Formula; Space group; Case; Functional; Remark; Result
bromine adatom on Al-terminated Al3Ta(110) bearing 6.5 preadsorbed Al atoms per square nanometre; -; 1.4 nm² cell; rev-vdW-DF2; this method missed its lab check on clean surfaces; "ΔE_ads (negative for stable adsorption) -3.34 eV; adsorption energy difference from the bare surface (positive if weaker) 0.08 eV"
the reaction CH2* → CH* + H* on Si-terminated HfSi(210) (axes b < c < a); -; -; harmonic transition-state theory on optB88-vdW//rev-vdW-DF2; the same calculation in rev-vdW-DF2 missed its lab check on barriers; "base-10 logarithm of the forward reaction rate constant in s⁻¹ at 200 °C 3.5; base-10 logarithm of the forward reaction rate constant in s⁻¹ at 300 °C 5.2; base-10 logarithm of the forward reaction rate constant in s⁻¹ at 400 °C 6.4; log10 of the reverse reaction rate per site in s⁻¹ at unit coverages and 300 °C 6.6"
monoclinic ZrO2; -; (Cl_O–H_i) defect complex, charge +1, spin 1/2, on the O site with 3 Zr at a mean 2.09 Å, about C1 symmetry, nucleus: Zr with 7 O at 2.05 to 2.29 Å, 3.17 Å from the atom with the most spin; PBEsol on HSE06 geometries; "hardly checked against measurements for such a metal; this charge is never the stable one; the orbital term is left out, and may be large; the isotropic part lacks core polarization"; axial hyperfine parameter b of ⁹¹Zr (defined by A∥ = a + 2b) -5.50 MHz
non-crystalline In–Ga–Zn oxide with [In]:[Ga]:[Zn] = 5:1:6; -; "Zn atom (bonded to 4 O; 3.94 Å from the defect) at an O vacancy (charge +2; the missing O was bonded to 1 In and 3 Zn; nearest metals Zn at 2.2 Å, In at 2.3 Å, Zn at 2.3 Å, Zn at 2.9 Å and Zn at 3.7 Å)"; r²SCAN; "not checked against measurements; a learned potential made the glass; includes a lasting rearrangement of the glass; without the cell's charged background, about 0.2 eV higher per unit of positive charge; with the core hole its sign may differ"; "Zn 1s XPS binding energy shift (initial-state approximation) referenced to the mean of all Zn sites in the defect-free film 0.32 eV; ΔE_B(Zn 1s, initial state) with respect to the same site in the defect-free cell 0.24 eV"
As vacancy near the interface of Al2O3 on an As-terminated GaAs(001) surface; -; 3.6 Å into the GaAs from interface 1, the upper As-terminated (001) face of GaAs against Al2O3, at a site bonded to 4 Ga; r²SCAN; "one site in one model; includes a wider rearrangement of the stack; the defect moves or rebonds away from this site; not converged with the cell's size; the same calculation in HSE06 missed its lab check"; defect effective U parameter centered on charge state 0 -0.19 eV
HfF4(-111); -; reaction Hf* + F* + CH3OH(g) → Hf(OCH3)* + HF(g) at a top Hf atom (originally bonded to 6 F), 1.78 nm² cell; HSE06-D3(BJ)//r2SCAN+rVV10; not checked against measurements; ΔE_rxn for the ligand-uptake step -0.01 eV
aqueous conversion of [Hg(SO4)(OH)(H2O)2]⁻ (distorted seesaw, singlet, ligand bound by 1 sulfuryl O) to [Hg(SO4)(OH)]⁻ (linear, singlet, ligand bound by 1 sulfuryl O); -; "balanced by liquid water; ligand, in any protonation state: sulfate"; r2SCAN-D4/SMD//B3LYP-D4 with no outer waters; not checked against measurements; standard ΔG at 25 °C -4.0 kJ/mol
O adsorbed on clean NiAl(110), coverage 26.0 nm⁻²; -; removal of one surface atom as AlO(g), 0.92 nm² cell; RPBE//r2SCAN+rVV10; "not checked against measurements; a rebuilt layer, which a real surface needn't reach; an upper bound; its electronic state is in doubt"; removal energy of the most easily removed site found, with surface species providing any ligands 6.82 eV
oxygen vacancy (V_O) in the vicinity of the HfO2/Si(001) interface; -; 2.7 Å into the amorphous HfO2 from interface 1, the upper (001) face of Si against HfO2; HSE06; "one site in one model; one charge is only metastable; a nearby site is lower; a lower state of another sort isn't counted; a lower structure may be missing; this method missed its lab check"; "defect level (+2/+1) above E_V of silicon 1.63 eV; defect level (+2/0) above E_V of silicon 1.46 eV"
antiferrodistortive SrTiO3; -; Re_Ti, charge 0, spin 3/2, about C4h symmetry, nucleus: Ti with 6 O at 1.93 to 1.96 Å, 3.92 Å from the atom with the most spin, mean of 6 alike; HSE06; "not checked against measurements; some of the distortion may be the host's own"; "⁴⁷Ti QCC -4.72 MHz; nuclear quadrupole coupling asymmetry η 0.23"
non-crystalline In–Ga–Zn oxide with [In]:[Ga]:[Zn] = 3:1:1; -; "In atom (neighbours O at 2.14, 2.16, 2.20, 2.21, 2.26 and 2.27 Å; nearest metal In at 3.04 Å; 3.78 Å from the defect) at an O vacancy holding one H (charge 0; as H on metal; the missing O was bonded to 3 In; nearest metals In at 2.0 Å, In at 2.1 Å, In at 2.1 Å, Ga at 3.5 Å and In at 3.8 Å)"; HSE06 on r2SCAN geometries; "not checked against measurements; a learned potential made the glass; it may ionize in a larger cell; this method's Ga and In couplings were 30 to 70% too small in two measured radicals; the isotropic part lacks core polarization; this form is never the stable one in HSE06"; "¹¹⁵In Fermi contact hyperfine coupling 107 MHz; principal hyperfine parameter A_ii of ¹¹⁵In (smallest in magnitude) 105 MHz; ¹¹⁵In hyperfine interaction along the principal axis of second-strongest coupling 106 MHz; principal ¹¹⁵In hyperfine coupling constant of greatest magnitude 111 MHz"
hexagonal CdSe; P63mc; wurtzite structure, in shear on (0001) along [2-1-10], other stresses relaxed; r²SCAN; -; "energy increase ΔE relative to the unsheared crystal at 21% shear strain 46.7 meV per atom; energy increase ΔE relative to the unsheared crystal at 24.5% shear strain 61.3 meV per atom; energy increase ΔE relative to the unsheared crystal at 28% shear strain 76.8 meV per atom; energy increase ΔE relative to the unsheared crystal at 31.5% shear strain 92.3 meV per atom"
beta-Ga2O3; C2/m; (C_O–Zn_Ga) defect complex, in its lowest form at each charge; r²SCAN; "the pair may not be bound; its two charges lie on unlike sites or axes; not checked against measurements"; "acceptor ionization energy (−1/0) 2.23 eV; pressure coefficient of the (0/-1) charge transition level with respect to the valence band edge 9 meV/GPa; pressure coefficient of the depth of the (0/-1) charge transition level below the conduction band edge 36 meV/GPa"
amorphous HfSiO4; -; reaction Si-O + CH3OH → Si-OCH3 + H-O of one molecule with one Si-O bond, at one 1.62 Å bond picked for a low transition state, with the attacked Si bonded to 4 O, and the leaving O to 1 Si and 2 Hf at angles of 93° and 171° to the bond; r2SCAN+rVV10; "this method missed its lab check on reaction energies; a learned potential made the glass; other bonds change too; the search is unsure in glasses with a metal; the attacked bond doesn't fully break"; ΔE_rxn (vs. free molecule + empty glass, negative = favourable) -0.17 eV
aqueous cleavage of the Si-O bond of Si(OH)3-OH by water (helped by acetic acid); -; 3 further explicit waters, etchant at 1 mol/L, associative path; ωB97M-V/C-PCM//B3LYP-D4; "this method missed its lab check; the change with temperature is unreliable"; log10 of the pseudo-first-order Eyring rate constant per bond in s⁻¹ at 80 °C and 1 mol/L etchant 0.2
In2O3(111) (bixbyite, Ia-3, clean surface); -; etch step Cl2(g) → Cl (on 1 In and 1 O) + Cl (on 2 In), with the surface's In-O parted (Cl2 breaking its Cl-Cl bond), 1.78 nm² cell; transition-state theory on HSE06-D3(BJ)//r2SCAN+rVV10; "not checked against measurements; a barrierless path may exist; a lower path may exist"; "log₁₀ of the barrier-crossing rate (s⁻¹ per free site) from the gas phase at 250 °C and 1 Torr 4.2; log₁₀ of the barrier-crossing rate (s⁻¹ per free site) from the gas phase at 600 °C and 1 Torr 3.4; log₁₀ of the surface reaction rate constant k (s⁻¹) from the adsorbed state at 25 °C 7.5; log₁₀ of the surface reaction rate constant k (s⁻¹) from the adsorbed state at 250 °C 9.4; log₁₀ of the surface reaction rate constant k (s⁻¹) from the adsorbed state at 600 °C 10.4"
perovskite SrZrO3 with 1 N for O and 1 F for O in 8 formula units; -; lowest arrangement found, stress-free, space group P1; r2SCAN+rVV10; not checked against measurements; "average Sr–ligand bond length 2.673 Å; minimum bond length around Sr 2.481 Å; effective coordination number (ECN) of strontium 7.8; max. Sr displacement from ideal site 0.23 Å; average Zr–ligand bond length 2.098 Å; minimum bond length around Zr 1.979 Å"
Si(OSiH3)(SiH3)2-H + OH⁻ + N(CH3)4⁺ (aq), Si-H bond cleavage (Si native oxide cluster model); -; 3 further explicit waters, etchant at 1 mol/L, its parts already together, associative path; LC-ωPBE-D3(BJ)/SMD//B3LYP-D4; "this method missed its lab check; the change with temperature is unreliable; rough, as its top isn't a saddle"; log10 of the reaction rate per bond in 1/s from the Eyring equation at 80 °C with the preassociated etchant complex at 1 M 5.0
reaction Co(iPr-amd)2* → Co(iPr-amd)* + iPr-amd* on Si-terminated CoSi2(111) precovered with 4.0 I per nm²; -; 1.49 nm² cell, iPr-amd: N,N'-diisopropylacetamidinate; RPBE//rev-vdW-DF2; "a lower path may have been missed; any barrier to entering the layer is left out; may be bound too weakly, as this method favours another spin"; transition-state energy relative to the gas-phase reactant 3.89 eV
non-crystalline In–Ga–Zn oxide with [In]:[Ga]:[Zn] = 2:1:2; -; "In atom (with a share of the trapped electrons; neighbours O at 2.09, 2.12, 2.19 and 2.22 Å; nearest metal In at 2.87 Å; 4.29 Å from the defect) at interstitial H (charge -1; as a hydroxyl; nearest metals Zn at 2.5 Å, In at 2.8 Å, In at 3.0 Å, In at 3.1 Å and Zn at 3.2 Å)"; HSE06 on r2SCAN geometries; "such values missed their lab check, which had only other elements; a learned potential made the glass; metals trap two of the electrons, and in HSE06 such forms are almost never as stable as charge +1"; "QCC C_Q for In-115 128 MHz; asymmetry parameter of the nuclear quadrupole interaction 0.24"
aqueous-phase reaction of the HF2⁻ anion with the cyclic silicon nitride cluster SiF2NH(SiH2NH) that breaks the Si–N bond of SiF2-NH; -; 3 further explicit waters, etchant at 1 mol/L, associative path; ωB97M-V/C-PCM//B3LYP-D4; "this method missed its lab check; the change with temperature is unreliable; rough, as its top isn't a saddle; ωB97M-V's Si-N barriers are far below those from measured etch rates"; log10 of the pseudo-first-order Eyring rate constant per bond in s⁻¹ at 80 °C and 1 mol/L etchant 6.8
non-crystalline In–Ga–Zn oxide with [In]:[Ga]:[Zn] = 1:1:2; -; "In atom (bonded to 6 O; 3.15 Å from the defect) at an O vacancy with one H 3.1 Å away (charge -1; as H on metal; the missing O was bonded to 1 In, 1 Ga and 2 Zn; the metals nearest to the vacant site are In at 1.7 Å, In at 2.1 Å, Zn at 2.2 Å, Ga at 2.7 Å and Zn at 3.2 Å)"; LAK on r2SCAN geometries; "such values missed their lab check, which had only other elements; a learned potential made the glass; metals trap two of the electrons, and in HSE06 such forms are almost never as stable as charge +1; includes a lasting rearrangement of the glass"; QCC C_Q for In-115 -267 MHz
(101) surface of α-cristobalite SiO2 with 4.9 Q³ silanols/nm²; -; "band of the antisymmetric Hf-Cl stretch of Cl bonded to Hf (mixed with the torsion of OH bonded to Si; one mode per cell) at the reacting site before the step O-HfCl3* + H2 → O-HfHCl2* + HCl (earlier: HfCl4 binds at O-H and loses Cl as HCl), 1.6 nm² cell"; PBEsol; -; average length of the stretching bonds 2.368 Å
bare Cu(100) surface; -; "band of the umbrella of CH3 bonded to N (mixed with the antisymmetric deformation of CH3 bonded to Si; 2 modes per cell) at the reacting site after the step SiMe3(NMe2) → SiMe3* + NMe2*, 1.0 nm² cell"; r2SCAN+rVV10; "such values missed their lab check in r2SCAN+rVV10; the product may have lower forms"; "harmonic wavenumber of the lowest mode in the band 1402 cm^-1; harmonic wave number of the uppermost mode in the band 1428 cm^-1"
Ga-substituted m-phase ZrO2 (P21/c) with a Ga cation fraction of 6.25% and a compensating O-vacancy fraction of 1.56%; -; clamped to the polar phase's (001) plane at -1% biaxial strain, in its own lowest orientation, one quasi-random Zr30Ga2O63 cell; PBEsol; not checked against measurements; total energy difference with respect to the Pca2_1 ferroelectric film -36.0 meV per formula unit
wurtzite AlN; P63mc; (B_Al–Mg_Al) defect complex, charge 0, Cs symmetry, local vibrational mode: the 2nd highest of 3; r²SCAN; may lie within the host's longitudinal optical band; "mode kinetic energy fraction on the defect B 0.51; mode kinetic energy fraction on N at 1.55 Å from the defect B atom (higher value of 2 such neighbors) 0.09; mode kinetic energy fraction on N at 1.55 Å from the defect B atom (lower value of 2 such neighbors) 0.09; squared amplitude of the normalised mass-weighted eigenvector on one N atom at a distance of 1.47 Å from the defect B 0.06; angle between the c axis and the displacement of the defect B atom 89 deg"
cyclo[C(CHC)CH(O)CHCHCH] adsorbed on Rh(100); -; -; rev-vdW-DF2; this method missed its lab check; formation energy taking CH4(g), H2O(g) and H2(g) as reference states 6.77 eV
oxidation of the Si–Ge bond in SiH(GeH3)(OH)-GeH3 (a cluster model of SiGe) by aqueous H2O2 in the presence of HCl; -; 3 further explicit waters, etchant at 1 mol/L, its parts already together, multistep oxidation; ωB97M-V/SMD//B3LYP-D4; this method missed its lab check; "electronic complexation energy (reactant complex minus separated reactants) -42.6 kJ/mol; ΔE_el(separated reactants → TS1, Si–O formation + H transfer) -5.1 kJ/mol; ΔE_elec of the intermediate (adduct) vs. separated reactants -13.1 kJ/mol; relative electronic energy of TS2 (Ge-O forming, Si-Ge breaking, O-O breaking, H transfer) vs. separated reactants 37.0 kJ/mol; ΔE_elec of the product complex vs. separated reactants -514.8 kJ/mol"
second intermediate in the aqueous oxidation of the Si-Si bond of Si(OH)3-Si(SiH3)2GeH3 (a cluster model of SiGe) by peracetic acid; -; "3 further explicit waters, etchant at 1 mol/L, multistep oxidation; at this point: adduct"; B3LYP-D4/C-PCM; -; d(Si–Si) for the bond to the leaving group 2.367 Å
clean Si0.5Ge0.5(100) p(2x2) slab with tilted dimers; -; recoil ejection of Si from the surface, kick along the outward normal to the Si atom, which has 3 Si-Ge and 1 Si-Si bonds to the surface and lies 1.55 Å below the highest atom, 1.22 nm² cell at 0 K; r²SCAN; -; "mean length of its Si-Ge bonds to the surface before the kick 2.44 Å; length of its Si-Si bond to the surface (before the kick) 2.32 Å"
aq. reaction producing SiH2(OH)(NH2) + H2O from SiH3(NH2) + H2O2; -; undissociated molecules at 1 mol/L in pure water, no explicit solvent; ωB97M-V/C-PCM//B3LYP-D4; checked against only a few measurements; G(products) − G(reactants) at 25 °C -436.5 kJ/mol
step N2H4* + F* → NH2NH* + HF* on Ir(111) with a preadsorbed F coverage of 7.8 nm⁻²; -; 1.03 nm² cell; r2SCAN+rVV10//rev-vdW-DF2; "the same calculation in rev-vdW-DF2 missed its lab check on clean surfaces' barriers; a lower minimum lies just before the saddle"; E_a relative to separately adsorbed reactants 0.69 eV